First-principles data

Crystal, Case, Method, Remark, Result
second transition state in the aqueous cleavage of the Si-O bond of SiH(OH)2-OSiH3 (a cluster model of hydrogen silsesquioxane) by HF2⁻, "3 further explicit waters, etchant at 1 mol/L, associative path; at this point: Si-O breaks and H transfer", B3LYP-D4/C-PCM, -, Si-O distance (bond to the leaving group) 1.961 Å; magnitude of the imaginary frequency 129 cm-1
the first intermediate in the aqueous cleavage of the Si-O bond of Si(OH)2F-OSiH3 (a cluster model of SiO2) by HF, "3 further explicit waters, etchant at 1 mol/L, associative path; at this point: adduct", B3LYP-D4/C-PCM, -, Si-O distance (bond to the leaving group) 1.659 Å
second transition state in the aqueous cleavage of the Si-O bond of Si(OSi(OH)3)2F-OSi(OH)3 (a cluster model of SiO2) by water (helped by H3PO4), "3 further explicit waters, etchant at 1 mol/L, associative path; at this point: H transfer", B3LYP-D4/C-PCM, -, Si-O distance (bond to the leaving group) 1.649 Å; magnitude of the imaginary frequency 478 cm-1
reactant complex of the gas-phase reaction Al(CH3CH(CH3)O)(CH3)2 + cyclo[CH2SiH2CH2SiH2] → Al(CH2SiH2CH2SiH2OCH(CH3)2)(CH3)2, singlet; second reactant: a molecular model of a carbosilane ring of two Si; surface modeled: a low-k organosilicate, ωB97X-D3(BJ), -, Si-O distance (bond that the reaction forms) 3.03 Å; Si-O Mayer bond order (bond that the reaction forms) 0.00
intermediate in the aqueous cleavage of the Si-O bond of Si(OH)3-OAl(OH)2(H2O) (a cluster model of a silicate of Al) by OH⁻, "3 further explicit waters, etchant at 1 mol/L, associative path; at this point: adduct", B3LYP-D4/C-PCM, -, Si-O distance (bond to the leaving group) 1.944 Å
"first intermediate (INT1) of the Si(OH)F2-OSiH3 + NH2O⁻ reaction in water (Si–O bond cleavage, cluster model of SiO2)", "3 further explicit waters, etchant at 1 mol/L, associative path; at this point: adduct", B3LYP-D4/C-PCM, -, Si-O distance (bond to the leaving group) 1.666 Å
transition state in the aqueous cleavage of the Si-O bond of Si(CH3)3-OSi(OH)3 (a cluster model of a silylated oxide or low-k film) by water (helped by HF), "3 further explicit waters, etchant at 1 mol/L, direct path with no adduct; at this point: Si-O forms, Si-O breaks and H transfer", B3LYP-D4/C-PCM, -, Si-O distance (bond to the leaving group) 2.363 Å; magnitude of the imaginary frequency 67 cm-1; Si-O distance (forming bond) 1.896 Å; angle between the forming bond and the bond to the leaving group 176 degrees
the gas-phase reaction Si(CH3)3(OCH3) + SiH3NHSiH3 → Si(CH3)3(N(SiH3)2) + CH3OH, second reactant: a molecular model of an imide bridge; surface modeled: silicon nitride, ωB97X-D3(BJ), -, Si-O distance (reacting bond in the first reactant) 1.66 Å; Si-O Mayer bond order (reacting bond in the first reactant) 1.12; Hirshfeld charge on the Si in the first reactant 0.43 e; H-N distance (reacting bond in the second reactant) 1.01 Å; H-N Mayer bond order (reacting bond in the second reactant) 0.91
third transition state in the aqueous cleavage of the Si-O bond of Si(OH)F2-OH by HF, "3 further explicit waters, etchant at 1 mol/L, associative path; at this point: Si-O breaks", B3LYP-D4/C-PCM, the vibrations don't confirm a saddle, Si-O distance (bond to the leaving group) 2.644 Å; magnitude of the imaginary frequency 21 cm-1
fourth transition state in the aqueous cleavage of the Si-O bond of SiF3-OSiH3 (a cluster model of SiO2) by water (helped by NH3), "3 further explicit waters, etchant at 1 mol/L, associative path; at this point: 3 H transfers", B3LYP-D4/C-PCM, -, Si-O distance (bond to the leaving group) 1.807 Å; magnitude of the imaginary frequency 474 cm-1
third transition state in the aqueous cleavage of the Si-O bond of Si(OSiH3)2(OH)-OSiH3 (a cluster model of SiO2) by water (helped by F⁻), "3 further explicit waters, etchant at 1 mol/L, associative path; at this point: H transfer", B3LYP-D4/C-PCM, -, Si-O distance (bond to the leaving group) 1.885 Å; magnitude of the imaginary frequency 89 cm-1
third transition state in the aqueous cleavage of the Si-O bond of SiF3-OSi(OSiH3)3 (a cluster model of SiO2) by F⁻, "3 further explicit waters, etchant at 1 mol/L, associative path; at this point: 3 H transfers", B3LYP-D4/C-PCM, -, Si-O distance (bond to the leaving group) 1.821 Å; magnitude of the imaginary frequency 343 cm-1